Calculated properties

We ran BEEF-vdW on Sc₄O₅ in I4/m (remark: doubtful: it includes the strain energy of another functional's geometry) and found that its ΔHf is -3.26 eV per atom.
We ran SevenNet-0 (machine-learned potential) on InBiSe₃ in Pnma and found that its ΔHf is -0.46 eV per atom.
We ran HSE06 on Cu₃W₄YO₁₂ in Im3̄ and found that its ΔHf is -1.62 eV per atom.
We ran r²SCAN on CuNi₂Ru in R3m and found that its ΔHf is 0.17 eV per atom.
We ran LDA on a freestanding sheet of PdTaTe₅ in Cmcm (1 ML) (remark: doubtful: it includes the strain energy of another functional's geometry) and found that its ΔHf is -0.19 eV per atom.
When NiScLaS₃ in P2₁/m is calculated with r²SCAN+rVV10, the ΔHf is -2.00 eV per atom.
When Nb12Ga6BC5 in P-31m is calculated with GGA-PBEsol, the ΔHf is -0.62 eV per atom.
We ran PET-OMat-S (machine-learned potential) on Ni₅Ge in C2/m and found that its ΔHf is -0.16 eV per atom.